First-principles data

When ordered PbGe0.5Si2.5 [No. 156] is calculated with PET-OMat-S (machine-learned potential) (remark: without LO-TO splitting), the highest zone-center phonon frequency is 431 cm-1.
When SnCu2SiO6 [No. 25] (applied [100]–[010] shear of +2.25%) is calculated with PET-OMat-S (machine-learned potential) (remark: not the ground state; without LO-TO splitting), the highest zone-center phonon frequency is 893 cm-1.
We ran r²SCAN on Si3Ge5 [R3m] (remark: without LO-TO splitting) and found that its highest zone-center phonon frequency is 479 cm-1.
We ran r²SCAN on Nb5Al3 [Cmmm] (on the lattice of Nb5In3) (remark: without LO-TO splitting) and found that its highest zone-center phonon frequency is 270 cm-1.
When In4BAs2PSb2 [No. 8] (-2.4% equibiaxial strain in (001), other strain components zero) is calculated with MACE-MPA-0 (machine-learned potential) (remark: without LO-TO splitting), the highest zone-center phonon frequency is 478 cm-1.
We ran r²SCAN on D022 VAl3 [I4/mmm] (+4.5% shear strain between [100] and [001]) (remark: without LO-TO splitting) and found that its highest zone-center phonon frequency is 403 cm-1.
We ran r²SCAN on NbRh [P4/mmm] (+1.6% biaxial strain in the (100) plane, other dimensions held) (remark: without LO-TO splitting) and found that its highest zone-center phonon frequency is 200 cm-1.
We ran PET-OMat-S (machine-learned potential) on Sr2K2AsP [No. 115] (remark: without LO-TO splitting) and found that its highest zone-center phonon frequency is 188 cm-1.
When CrTaC [No. 156] (ε_biax = +1.5% in the (11-20) plane) is calculated with HSE06 (remark: without LO-TO splitting), the highest zone-center phonon frequency is 674 cm-1.
When L12 InAg3 (uniaxial strain ε = +1% along [111]) is calculated with WC (remark: doubtful: the k-mesh, or the interpolation on it, may be too coarse; without LO-TO splitting), the highest zone-center phonon frequency is 165 cm-1.
When InGa5As6 [P-4m2] is calculated with r²SCAN (remark: without LO-TO splitting), the highest zone-center phonon frequency is 277 cm-1.
When ordered Hf0.5Zr0.5O2 [No. 119] (ε_biax = -1.5% in the (001) plane) is calculated with PBEsol (remark: without LO-TO splitting), the highest zone-center phonon frequency is 674 cm-1.